Computed values

Compound; System; Method; Remark; QCC C_Q for Zn-67 [MHz]
am-InGaZnO4; Zn atom (bonded to 5 O at 1.90 to 2.43 Å), undefected host, quenched structure no. 3; r2SCAN with semicore states; "such values missed their lab check; a learned potential made the glass; the sign means little, as η is near 1"; 42.6